1. VCrO$_{2}$Br$_{2}$, nanosheet: PBE+rVV10L+U (remark: doubtful: it includes the strain energy of another functional's geometry) E$_{mix}$ (reference: VOBr and CrOBr sheets of the same type) 21.06 meV/atom